Simulation summary

We ran r2SCAN+rVV10 on the band of the bend of GeH bonded to three Si (2 modes per cell) at the reacting site after the step GeH4(g) → GeH3* + H* (at neighbouring atoms of two dimers in one row (bare Ge and bare Ge)) on clean Si(001)-2×1 (2.4 nm² cell) (remark: the product may have lower forms) and found that its ω_harm (lowest mode of the band) is 570 cm-1 and its harmonic wavenumber of the highest mode in the band is 576 cm-1. We ran r2SCAN+rVV10 on the band of the Si-O stretch of O bonded to C and Si (mixed with the motion of the slab's own bonds; O-C stretch of CH3 bonded to O; 8 modes per cell) on (101)-oriented alpha-cristobalite SiO2 with 4.9 surface OCH3 sites per nm² (A_cell = 1.6 nm²) (remark: such values missed their lab check in r2SCAN+rVV10; less sure, as it couples to atoms that were held) and found that its ω_harm (lowest mode of the band) is 821 cm-1, its harmonic wavenumber of the highest mode in the band is 850 cm-1, its ν̃_harm (E ⊥ surface) is 850 cm-1 and its harmonic wavenumber for an electric field parallel to the surface is 828 cm-1.